Crystal, Symmetry, Case, Functional, Result
NiSc4N3 (nickel scandium nitride), P4/mmm, -, DFT-r2SCAN, electron-phonon resistivity at 300 K along the direction of highest conductivity 11.71 μΩ·cm
Fe4Co3Sn intermetallic, R-3m, -, DFT-PBEsol, "electron-phonon resistivity at 300 K along the direction of highest conductivity 10.97 μΩ·cm; average transport spin polarization P (phonon scattering only) 96 %; magnitude of the average transport spin polarization (electron–phonon scattering only) 96 %; phonon-limited current spin polarization P, maximized over direction 97 %"
DyAlB4 (dysprosium aluminum boride), Pbam, -, DFT-r2SCAN, electron-phonon resistivity at 300 K along the direction of highest conductivity 7.23 μΩ·cm; electrical resistivity anisotropy ratio (max/min) 2.52; ρph(77 K) from Ziman's formula with r2SCAN 0.72 μΩ·cm; r2SCAN phonon-limited TCR at 300 K 0.534 % per K; r2SCAN Drude scattering time τ at 300 K 24.2 fs; Drude plasma frequency calculated with r2SCAN 4.10 eV
D03 Fe3Ni, -, -, DFT-PBEsol, "electron-phonon resistivity at 300 K along the direction of highest conductivity 4.03 μΩ·cm; average transport spin polarization P (phonon scattering only) 94 %; magnitude of the average transport spin polarization (electron–phonon scattering only) 94 %; phonon-limited current spin polarization P, maximized over direction 94 %"
CsK8Br (cesium potassium bromide), R3m, -, DFT-PBEsol, electron-phonon resistivity at 300 K along the direction of highest conductivity 7.68 μΩ·cm; electrical resistivity anisotropy ratio (max/min) 14.57; phonon-limited electrical resistivity at 77 K from the Ziman formula 2.63 μΩ·cm; phonon-limited temperature coefficient of resistivity α (300 K) 0.337 % per K; electron mean free time in the Drude model at 300 K 41.8 fs; DFT-PBEsol intraband plasma frequency 3.24 eV
B2 C1 In2 Ti4, R-3m, spin-orbit: if heavy, DFT-r2SCAN, "electron-phonon resistivity at 300 K along the direction of highest conductivity 10.81 μΩ·cm; electrical resistivity anisotropy ratio (max/min) 4.92; Ziman resistivity ρe-ph at T = 77 K (r²SCAN plus SOC correction, if any) 1.35 μΩ·cm; temperature coefficient of the phonon-limited resistivity at 300 K (r2SCAN, with any spin-orbit correction) 0.421 % per K; τ_Drude (300 K, r2SCAN, SOC-corrected where applicable) 25.0 fs; Drude plasma frequency from r2SCAN, SOC-corrected where applicable 3.65 eV"
MnCo3 intermetallic, P4/mmm, -, DFT-PBEsol, "electron-phonon resistivity at 300 K along the direction of highest conductivity 8.31 μΩ·cm; average transport spin polarization P (phonon scattering only) 79 %; magnitude of the average transport spin polarization (electron–phonon scattering only) 79 %; phonon-limited current spin polarization P, maximized over direction 79 %"
DyGaAl intermetallic, P63/mmc, -, DFT-r2SCAN, electron-phonon resistivity at 300 K along the direction of highest conductivity 23.83 μΩ·cm; electrical resistivity anisotropy ratio (max/min) 1.14; ρph(77 K) from Ziman's formula with r2SCAN 4.83 μΩ·cm; r2SCAN phonon-limited TCR at 300 K 0.353 % per K; r2SCAN Drude scattering time τ at 300 K 8.2 fs; Drude plasma frequency calculated with r2SCAN 4.89 eV
Sc2ZnC, P4/nmm, spin-orbit: if heavy, DFT-r2SCAN, "electron-phonon resistivity at 300 K along the direction of highest conductivity 26.11 μΩ·cm; electrical resistivity anisotropy ratio (max/min) 32.25; Ziman resistivity ρe-ph at T = 77 K (r²SCAN plus SOC correction, if any) 5.71 μΩ·cm; temperature coefficient of the phonon-limited resistivity at 300 K (r2SCAN, with any spin-orbit correction) 0.384 % per K; τ_Drude (300 K, r2SCAN, SOC-corrected where applicable) 22.6 fs; Drude plasma frequency from r2SCAN, SOC-corrected where applicable 2.37 eV"
CaMgZn4Al4Ge4, P-3m1, -, DFT-r2SCAN, electron-phonon resistivity at 300 K along the direction of highest conductivity 8.95 μΩ·cm; electrical resistivity anisotropy ratio (max/min) 27.92; ρph(77 K) from Ziman's formula with r2SCAN 2.02 μΩ·cm; r2SCAN phonon-limited TCR at 300 K 0.369 % per K; r2SCAN Drude scattering time τ at 300 K 29.7 fs; Drude plasma frequency calculated with r2SCAN 3.54 eV
Fe7Ge, Im-3m, -, DFT-PBEsol, "electron-phonon resistivity at 300 K along the direction of highest conductivity 28.96 μΩ·cm; average transport spin polarization P (phonon scattering only) 62 %; magnitude of the average transport spin polarization (electron–phonon scattering only) 62 %; phonon-limited current spin polarization P, maximized over direction 62 %"
C4 Li1 O2 Ti5, P-3m1, -, DFT-PBEsol, electron-phonon resistivity at 300 K along the direction of highest conductivity 10.27 μΩ·cm; electrical resistivity anisotropy ratio (max/min) 65.18; phonon-limited electrical resistivity at 77 K from the Ziman formula 0.60 μΩ·cm; phonon-limited temperature coefficient of resistivity α (300 K) 0.532 % per K; electron mean free time in the Drude model at 300 K 31.5 fs; DFT-PBEsol intraband plasma frequency 3.19 eV
HfNbBi2 intermetallic, P4/nmm, -, DFT-r2SCAN, electron-phonon resistivity at 300 K along the direction of highest conductivity 11.05 μΩ·cm
YZrB4, P6/mmm, spin-orbit: if heavy, DFT-r2SCAN, "electron-phonon resistivity at 300 K along the direction of highest conductivity 8.49 μΩ·cm; electrical resistivity anisotropy ratio (max/min) 1.32; Ziman resistivity ρe-ph at T = 77 K (r²SCAN plus SOC correction, if any) 0.49 μΩ·cm; temperature coefficient of the phonon-limited resistivity at 300 K (r2SCAN, with any spin-orbit correction) 0.507 % per K; τ_Drude (300 K, r2SCAN, SOC-corrected where applicable) 19.2 fs; Drude plasma frequency from r2SCAN, SOC-corrected where applicable 5.25 eV"
Br1 C3 Sr1, P21/m, spin-orbit: if heavy, DFT-r2SCAN, "electron-phonon resistivity at 300 K along the direction of highest conductivity 9.41 μΩ·cm; electrical resistivity anisotropy ratio (max/min) 260.32; Ziman resistivity ρe-ph at T = 77 K (r²SCAN plus SOC correction, if any) 1.85 μΩ·cm; temperature coefficient of the phonon-limited resistivity at 300 K (r2SCAN, with any spin-orbit correction) 0.494 % per K; τ_Drude (300 K, r2SCAN, SOC-corrected where applicable) 25.8 fs; Drude plasma frequency from r2SCAN, SOC-corrected where applicable 3.66 eV"
Ti4Ag9C3 (titanium silver carbide), R-3m, -, DFT-PBEsol, electron-phonon resistivity at 300 K along the direction of highest conductivity 6.43 μΩ·cm; electrical resistivity anisotropy ratio (max/min) 4.13; phonon-limited electrical resistivity at 77 K from the Ziman formula 1.22 μΩ·cm; phonon-limited temperature coefficient of resistivity α (300 K) 0.404 % per K; electron mean free time in the Drude model at 300 K 27.3 fs; DFT-PBEsol intraband plasma frequency 4.57 eV